crystal, case, theory, remark, "ETS − EIS, with the reactants adsorbed separately as the initial state [eV]"
reaction Ir(cod)(Cp)* + O* → Ir(cyclo[CCH2CH2CHCHCH2CH2CH])(Cp)* + OH* on Ir(111) precovered with 7.4 O per nm², "1.61 nm² cell, cod: 1,5-cyclooctadiene", optB88-vdW//rev-vdW-DF2, "the same calculation in rev-vdW-DF2 missed its lab check on clean surfaces' barriers; the barrier may be too high, as the path starts above the reactants' lowest state", 1.47